Computed values

* H3PO4-mediated hydrolytic scission of the Si–O bond in aqueous Si(OH)3-OTi(OH)3 (a molecular model of titanium silicate), 3 further explicit waters, etchant at 1 mol/L, an alternative to the lowest path found, associative path: LC-ωPBE-D3(BJ)/SMD//B3LYP-D4 (remark: this method missed its lab check; the metal has fewer neighbors than in many solids, so may react far more easily than its film; the metal may hold too few waters; forms with a further bridge, which can be much lower, were left out) Gibbs free energy of activation ΔG‡ at 25 °C for the greatest climb from the reactants or any previously reached minimum 87.5 kJ mol⁻¹
* β-Si3N4(0001) with 6.0 F and 6.0 NH per nm², C atom (in C4H12HfO4; bonded to 3 H and O; C-O 1.39 Å; one of 3 alike) of reacted Hf(OMe)4 (turned into C4H12FHfO4 (with F from the slab, on Si)), coverage 0.67 per nm²: r2SCAN ΔSCF on r2SCAN+rVV10 geometries (remark: its lab check passed, but had no case like this; other products may be lower) C 1s core ionization energy (relative to the vacuum level of the surface with no adsorbate, calibrated using one experimental peak) 291.37 eV